Calculated properties

r2SCAN with HSE06 band edges predicts that P_S in 10H-ZnS (Wyckoff position 2b at (1/3, 2/3, 0.88)) has a (0/−1) thermodynamic transition level above the valence band edge of 1.13 eV and a (0/−1) thermodynamic transition level below the conduction band edge of 2.25 eV. In experiments on ZnS (phase not stated), the defect level above the valence band is 550 meV (for P, acceptor).

HSE gives the Ge_Si–Mg_Si pair in β-Si3N4 (remark: the host may rearrange around Ge_Si–Mg_Si(+1)) a total spin moment for q = +1 of 1 μ_B.

HSE gives In on Ba's site in Ba4In2Te2Se5 in P4/mbm (site 4g at 0.15 0.66 0) (remark: further charges may be stable) a (+1/−1) thermodynamic transition level above the valence band edge of 1.04 eV and a (+1/−1) thermodynamic transition level below the conduction band edge of 1.62 eV.

r2SCAN with HSE06 band edges gives As_Si in barium tetragermanate-type BaSi4O9 in P321 (Wyckoff site 1a, (x, y, z) = (0, 0, 0), atomic chemical potentials minimizing the defect formation energy) a defect formation energy at mid-gap of 0.93 eV.

r2SCAN+U predicts that the (100) surface of ZnInVF6 in C2 (ending in half a plane of F over half a plane of F and F) has a sphere-integrated magnetic moment of the topmost vanadium atoms of 1.49 μ_B.

r2SCAN with HSE06 band edges gives V_O in tetragonal HfTiO4 in I-4m2 (on the 4e position, fractional coordinates 0, 0, 0.21) (remark: further charges may be stable; By its imaginary polar vibration the perfect crystal would distort at 0 K, and these numbers are for the undistorted form) a zero-phonon transition energy for hole capture by the q = +1 defect of 3.48 eV, a dFC (hole capture, initial charge state +1) of 0.95 eV, an average phonon energy for hole capture in charge state +1 of 75 meV, a Huang–Rhys factor (lower bound) for hole capture in the +1 charge state of 12.7, a classical barrier ΔEb for non-radiative hole capture in the +1 charge state of 1.68 eV and a vertical emission energy for radiative hole capture by the +1 state of 2.53 eV.

r2SCAN with HSE06 band edges gives N_i in hexagonal MgCN2 in P6_3/mmc a FWHM at room temperature of the luminescence from electron capture by a centre of charge 0 of 0.92 eV.

r²SCAN predicts that V_Nd[0] in filled skutterudite NdOs4Sb12 (neodymium-rich environment) has a defect formation energy of 3.69 eV.

r²SCAN predicts that the (010) face of orthorhombic Sr2YGaS5 in Cmc2_1 (S termination above S) has an occupied surface-state level above the bulk VBM of 0.93 eV and an isotropic surface stress f (tensile positive) of -0.3 N/m.

HSE gives the Al_Hf–Sc_Hf pair in monoclinic HfO2 in P2_1/c an Eb (> 0 is attractive) for EF at midgap of -0.10 eV and an Eb (> 0 is attractive) for EF at the CBM of -0.10 eV.

r²SCAN gives a neutral Ga vacancy in La3Ga4Al7 in C2/m (site 4i at 0.13 0 0.86, Ga-rich) (remark: ends as Al on Ga's site beside a vacancy of Al) an unrelaxed E_form of 1.46 eV.

r2SCAN with HSE06 band edges gives N_S in kesterite Ag2ZnGeS4 in I-4 a number of singly occupied orbitals in the 0 charge state of 1 and a number of singly occupied orbitals in the -1 charge state of 0.00.